Simulation summary

Crystal  Symmetry  Functional  Remark  Enthalpy of formation [eV per atom]
GdInAl3  I4mm  HSE  not the ground state  -0.21
CuCo2Al3  P4/mmm  HSE  -  -0.36
ordered Rb0.75K0.25H  Cmmm  OFR2  -  -0.23
HfPd2Cu  P4/mmm  r²SCAN  -  -0.50
CsTl2NbTe4  I-42m  LAK  doubtful: it includes the strain energy of another functional's geometry  -0.63
Hf2PdH2  I4/mmm  GGA-PBEsol  -  -0.59
Sc2ZnGeO6  R3  LDA  -  -2.86
ZrIr2Ga  I4/mmm  PET-OMat-S (machine-learned potential)  -  -0.76
SrAuCuGe2  I-4m2  PET-OMat-S (machine-learned potential)  -  -0.43
RbTlSe  R3m  vdW-DF-C09  -  -0.82
PbSiTeO6  P312  LDA  doubtful: it includes the strain energy of another functional's geometry  -2.00
AlLaRu2Ge2  P4mm  HSE  -  -0.60
AlAsTe2  R3m  PET-OMAD-S (machine-learned potential)  -  0.01
TiMo5Pt2  P-4m2  HSE  doubtful: it includes the strain energy of another functional's geometry  -0.22
Mg2Si2PSbAs2  C2  HSE  -  -0.34
Ag2HgGeTe4  I-42m  vdW-DF  -  -0.07